[r²SCAN+rVV10] Fd-3m ZrW2(110) on top of F-43m SiC(110): minimum distance across the interface d_min = 2.06 Å, interface dipole = -0.55 eV
[r²SCAN+rVV10] C2/m Ni3Sn4(001) on R-3m CuAlO2(01-12): minimum distance across the interface d_min = 2.09 Å, interface dipole = 0.76 eV
[r²SCAN+rVV10] P6_3/mmc Be(10-10) on top of P4_32_12 ZnP2(001): minimum distance across the interface d_min = 2.13 Å, interface dipole = 0.30 eV
[r²SCAN+rVV10] P4/mmm TaRu(101) on R-3m GeSb2Te4(0001): minimum distance across the interface d_min = 2.63 Å, interface dipole = 0.21 eV
[r²SCAN+rVV10] R-3m As(0001) on top of I-42d AgGaS2(110): minimum distance across the interface d_min = 2.83 Å, interface dipole = -0.61 eV
[r²SCAN+rVV10] Pm-3n W(100) on Fm-3m TbN(100): minimum distance across the interface d_min = 2.01 Å, interface dipole = 2.47 eV
[r²SCAN+rVV10] Pm-3m NiAl(110) on top of Pbcm CaNb2O4(100): minimum distance across the interface d_min = 2.67 Å, interface dipole = 1.10 eV
[r²SCAN+rVV10] P-42_1c Pd4Se(001) on top of R-3 SbI3(0001): minimum distance across the interface d_min = 2.56 Å, interface dipole = -0.03 eV
[r²SCAN+rVV10] Pnma Cr3C2(001) on top of R-3 CaSnO3(10-14): minimum distance across the interface d_min = 1.92 Å, interface dipole = 1.56 eV
[r²SCAN+rVV10] Cmcm BaPd(010) on Pn-3m Cu2O(110): minimum distance across the interface d_min = 2.40 Å, interface dipole = -1.57 eV
[r²SCAN+rVV10] P21/c MoO2(010) on I-42d SiO2(101): minimum distance across the interface d_min = 1.64 Å
[r²SCAN+rVV10] I4_1/a NbO2(101) on top of Fd-3m Si(111): minimum distance across the interface d_min = 1.69 Å
[r²SCAN+rVV10] P4/mmm FePt(101) on top of C2/c Y2SiO5(11-1): minimum distance across the interface d_min = 2.05 Å, interface dipole = 1.72 eV
[r²SCAN+rVV10] Cmcm NiB(010) on top of P4_2/mnm MgF2(100): minimum distance across the interface d_min = 2.15 Å, interface dipole = 0.16 eV
[r²SCAN+rVV10] P63/mmc NiAs(10-10) on R-3m Bi2Se3(0001): minimum distance across the interface d_min = 3.02 Å, interface dipole = 0.09 eV
[r²SCAN+rVV10] Pm-3m ScAl3(111) on top of P6_3mc ZnO(11-20): minimum distance across the interface d_min = 1.84 Å, interface dipole = -0.18 eV
[r²SCAN+rVV10] Fm-3m TiN(100) on top of P-4m2 HgCdTe2(001) [zincblende (100)]: minimum distance across the interface d_min = 3.00 Å, interface dipole = -1.38 eV
[r²SCAN+rVV10] Fm-3m LaS(100) on top of F-43m GaP(110): minimum distance across the interface d_min = 2.81 Å, interface dipole = -3.22 eV
[r²SCAN+rVV10] Fm-3m La(100) on top of P4/nmm LaOBr(001): minimum distance across the interface d_min = 3.20 Å, interface dipole = -0.35 eV
[r²SCAN+rVV10] C2/c Cu6Sn5(100) on top of Cmcm SnSe(111): minimum distance across the interface d_min = 2.39 Å, interface dipole = 0.28 eV
[r²SCAN+rVV10] Pnma SrRuO3(010) on Fm-3m Ba2MgWO6(100): minimum distance across the interface d_min = 1.93 Å, interface dipole = 2.72 eV
[r²SCAN+rVV10] R-3m PdCoO2(01-12) on top of F-43m InAs(110): minimum distance across the interface d_min = 2.40 Å, interface dipole = 0.19 eV
[r²SCAN+rVV10] Fm-3m Cu(100) on top of P-4m2 InGaP2(001) [zincblende (100)]: minimum distance across the interface d_min = 2.28 Å, interface dipole = -0.01 eV
[r²SCAN+rVV10] P6_3/mmc Er(10-11) on top of Fm-3m CaO(100): minimum distance across the interface d_min = 2.29 Å, interface dipole = 3.00 eV
[r²SCAN+rVV10] P6/mmm YSi2(10-11) on top of R3m MoS2(0001): minimum distance across the interface d_min = 2.77 Å, interface dipole = -0.48 eV
[r²SCAN+rVV10] Fd-3m TiW(111) [bcc (111)] on top of Fm-3m CaF2(111): minimum distance across the interface d_min = 2.06 Å, interface dipole = 0.67 eV
[r²SCAN+rVV10] P-4m2 AlGaAs2(001) [zincblende (100)] on top of Fd-3m C(100): minimum distance across the interface d_min = 1.95 Å
[r²SCAN+rVV10] Pm-3m RuAl(100) on F-43m GaN(100): minimum distance across the interface d_min = 1.93 Å, interface dipole = -2.83 eV
[r²SCAN+rVV10] Fd-3m YPt2(100) on top of F-43m BeS(100): minimum distance across the interface d_min = 2.14 Å, interface dipole = -0.74 eV
[r²SCAN+rVV10] I4/mmm Gd2BiO2(103) on top of I4/mcm SrS2(112): minimum distance across the interface d_min = 2.47 Å, interface dipole = 0.00 eV
[r²SCAN+rVV10] Fd-3m Bi2Ru2O7(111) on top of P4/nmm LaOF(101): minimum distance across the interface d_min = 2.17 Å, interface dipole = 0.77 eV
[r²SCAN+rVV10] P6/mmm ScB2(10-11) on top of I-42d CuBSe2(101): minimum distance across the interface d_min = 1.99 Å, interface dipole = -0.63 eV